Simulation summary

When Al2AsGa2In2P3Sb2 (P1, #1) is calculated with r²SCAN, the formation energy referenced to the R3 phases of In4Al2P3Sb2As and Ga4Al2P3Sb2As is 30.37 meV/atom.